Simulation summary

r2SCAN meta-GGA run on NaPb2OsO6 (P21/c) finished: average Na Bader charge = 0.88 e, average Pb Bader charge = 1.51 e, average Os Bader charge = 2.65 e, average O Bader charge = -1.09 e
r2SCAN meta-GGA run on PdCuSb2 (P-3m1) finished: average Pd Bader charge = -0.50 e, average Cu Bader charge = 0.06 e, average Sb Bader charge = 0.22 e